Simulation summary

- Y3ZnIn2 (P4/mmm): r2SCAN meta-GGA theoretical density 6.18 g/cm^3, E$_{compound}$ − E$_{competing}$ phases 25 meV per atom, cohesive energy 3.66 eV per atom, N(E$_{F}$) 0.53 per eV per atom
- LiSc2O3 (Cmmm): r2SCAN meta-GGA theoretical density 3.94 g/cm^3, E$_{compound}$ − E$_{competing}$ phases 26 meV per atom, cohesive energy 6.24 eV per atom, N(E$_{F}$) 0.21 per eV per atom
- Co$_{2}$K$_{4}$Fr$_{2}$O$_{5}$ (P4$_{2}$/mnm): r²SCAN+rVV10 theoretical density 4.95 g/cm^3
- SnHgK$_{2}$Se$_{4}$ (I$\bar{4}$2m): r2SCAN meta-GGA theoretical density 5.10 g/cm^3, E$_{compound}$ − E$_{competing}$ phases -12 meV per atom, cohesive energy 2.81 eV per atom [experiment: SnHgK2Se4 (tetragonal): density 5.237 g/cm³ (calculated from X-ray cell)]
- AlZnSbTe (R3m): r²SCAN+rVV10 theoretical density 4.95 g/cm^3, E$_{compound}$ − E$_{competing}$ phases 9 meV per atom, cohesive energy 3.06 eV per atom
- ScAlTe3 (Ama2): r²SCAN+rVV10 theoretical density 4.52 g/cm^3, E$_{compound}$ − E$_{competing}$ phases 18 meV per atom, cohesive energy 4.06 eV per atom
- InNa$_{3}$Cl$_{6}$ (P$\bar{3}$1c): r²SCAN+rVV10 theoretical density 2.67 g/cm^3, E$_{compound}$ − E$_{competing}$ phases -4 meV per atom, cohesive energy 3.26 eV per atom
- SbSeI (Pnma): r²SCAN+rVV10 theoretical density 5.66 g/cm^3, E$_{compound}$ − E$_{competing}$ phases -42 meV per atom, cohesive energy 2.68 eV per atom [experiment: density 5.88 g/cm³ (298 K, X-ray)]
- Li5Mn3Ti2O10 (P-1): r²SCAN+U theoretical density 3.96 g/cm^3, E$_{compound}$ − E$_{competing}$ phases 43 meV per atom
- Be$_{4}$RuV (F$\bar{4}$3m): r2SCAN meta-GGA theoretical density 5.57 g/cm^3, E$_{compound}$ − E$_{competing}$ phases -123 meV per atom, cohesive energy 4.83 eV per atom, N(E$_{F}$) 0.31 per eV per atom
- LiNbO3-type SnMgO$_{3}$: DFT (PBEsol) theoretical density 5.67 g/cm^3, E$_{compound}$ − E$_{competing}$ phases 3 meV per atom
- Sr$_{3}$BaSi$_{4}$O$_{12}$ (C2): r2SCAN meta-GGA theoretical density 4.14 g/cm^3, E$_{compound}$ − E$_{competing}$ phases 74 meV per atom, cohesive energy 6.20 eV per atom
- Sr4Cr3O10 (I4/mmm): r2SCAN meta-GGA theoretical density 5.50 g/cm^3, E$_{compound}$ − E$_{competing}$ phases 14 meV per atom, cohesive energy 5.44 eV per atom, N(E$_{F}$) 0.29 per eV per atom
- W$_{2}$Si (I4/mcm): r2SCAN meta-GGA theoretical density 15.20 g/cm^3, cohesive energy 7.00 eV per atom, N(E$_{F}$) 0.537 per eV per atom
- InMg$_{2}$AgSe$_{4}$ (Pmn2$_{1}$): r²SCAN+rVV10 theoretical density 4.54 g/cm^3, E$_{compound}$ − E$_{competing}$ phases 18 meV per atom, cohesive energy 3.50 eV per atom
- V$_{6}$GeP (Pm$\bar{3}$): r2SCAN meta-GGA theoretical density 6.68 g/cm^3, E$_{compound}$ − E$_{competing}$ phases 13 meV per atom, cohesive energy 4.96 eV per atom, N(E$_{F}$) 0.95 per eV per atom
- Ba$_{5}$Sb$_{3}$H (I4/mcm): r2SCAN meta-GGA theoretical density 5.03 g/cm^3, E$_{compound}$ − E$_{competing}$ phases 9 meV per atom, cohesive energy 3.45 eV per atom
- chalcopyrite LiGaTe2 (I-42d): r²SCAN+rVV10 theoretical density 4.67 g/cm^3, E$_{compound}$ − E$_{competing}$ phases -20 meV per atom, cohesive energy 3.13 eV per atom
- Zr9Mo4Ni (P63/mmc): r2SCAN meta-GGA theoretical density 7.42 g/cm^3, E$_{compound}$ − E$_{competing}$ phases -6 meV per atom, cohesive energy 5.73 eV per atom, N(E$_{F}$) 0.91 per eV per atom
- CuZn2GaTe4 (I-4): r2SCAN meta-GGA theoretical density 5.75 g/cm^3, E$_{compound}$ − E$_{competing}$ phases 6 meV per atom, cohesive energy 2.79 eV per atom
- ilmenite-type SnMnO$_{3}$ (R$\bar{3}$): r2SCAN meta-GGA theoretical density 6.12 g/cm^3, E$_{compound}$ − E$_{competing}$ phases 33 meV per atom, cohesive energy 4.88 eV per atom
- Mn$_{2}$PrSi$_{2}$C (P4/mmm): r2SCAN meta-GGA theoretical density 6.02 g/cm^3, E$_{compound}$ − E$_{competing}$ phases 98 meV per atom, N(E$_{F}$) 0.32 per eV per atom
- AlNaRb$_{2}$O$_{3}$ (P$\bar{1}$): r²SCAN+rVV10 theoretical density 3.76 g/cm^3, E$_{compound}$ − E$_{competing}$ phases 33 meV per atom, cohesive energy 4.33 eV per atom
- OsFe$_{3}$Ta$_{4}$ (Pmmm), spin polarisation off: r2SCAN meta-GGA theoretical density 15.47 g/cm^3, cohesive energy 6.70 eV per atom, N(E$_{F}$) 1.295 per eV per atom